r2SCAN+rVV10 gives ClOTl₃ in P6₃/mmc an energy above hull of 34 meV/atom, a cohesive energy of 3.10 eV/atom, a density of 8.68 g/cm³ and a formation energy with spin-orbit coupling of -0.778 eV/atom.
DFT-HSE06 predicts that YSI in Pmmn has a calculated least direct gap of 3.55 eV, a calculated band gap with spin-orbit coupling of 3.36 eV and a calculated least direct gap with spin-orbit coupling of 3.36 eV.